DFT results

DFT (r2SCAN) gives RuAl3 (Pmmn) a DOS within ~0.2 eV of EF of 0.587 states/eV per atom.
HISS gives HfVTi2N4 (Cmmm) (remark: doubtful: the k-mesh, or the interpolation on it, may be too coarse) a DOS within ~0.2 eV of EF of 0.324 states/eV per atom.
optPBE-vdW gives Nb3B4 (Immm) a DOS within ~0.2 eV of EF of 0.314 states/eV per atom.
PBEsol+SOC gives VWSe2Te2 (P3m1) a DOS within ~0.2 eV of EF of 0.248 states/eV per atom, a largest single-site spin moment (m_max) of 0.813 μB and a largest absolute orbital contribution to an atom's magnetic moment of 0.001 μB.
MS2 gives Cu3Au-type TiIr3 (biaxially strained by -2% in the (111) plane) a DOS within ~0.2 eV of EF of 0.618 states/eV per atom, a mean carrier speed at the Fermi energy of 5.074 10⁵ m/s, a strain energy Es of 29.21 meV/atom and an average in-plane stress (tensile positive) of -17.10 GPa.
DFT-LDA gives Mg3Sc4Ta (P4/mmm) a DOS within ~0.2 eV of EF of 1.208 states/eV per atom.
vdW-DF3-opt2 predicts that YPdP (P6_3/mmc) (remark: doubtful) has a DOS within ~0.2 eV of EF of 0.364 states/eV per atom.
DFT-LDA gives AgSn2 (Fm-3m) (remark: doubtful) a DOS within ~0.2 eV of EF of 0.511 states/eV per atom and a mean carrier speed at the Fermi energy of 10.52 10⁵ m/s.
DFT (r2SCAN) predicts that V3Fe (Pm-3n) ((001)-plane biaxial strain: -2.25%, cell clamped out of plane) has a DOS within ~0.2 eV of EF of 0.725 states/eV per atom, a strain energy Es of 23.16 meV/atom and an average in-plane stress (tensile positive) of -14.26 GPa.
DFT (PBEsol) predicts that ordered Mg1.5Zn0.5In (P4/mmm) has a DOS within ~0.2 eV of EF of 0.399 states/eV per atom, a G_Hill of 18.70 GPa, a Young's modulus (Voigt–Reuss–Hill average) of 49.61 GPa, a C11 of 78.78 GPa, a C12 of 29.21 GPa and a C13 of 34.76 GPa.
rVV10 predicts that Y4AuZn2Al (R-3m) has a DOS within ~0.2 eV of EF of 0.774 states/eV per atom.
LAK predicts that cubic BaFeO3 (biaxially strained by -1.2% in the (111) plane) has a DOS within ~0.2 eV of EF of 0.152 states/eV per atom, a spin polarisation near the Fermi level of 61.73 %, a largest single-site spin moment (m_max) of 3.594 μB, a strain energy Es of 4.575 meV/atom and an average in-plane stress (tensile positive) of -4.374 GPa.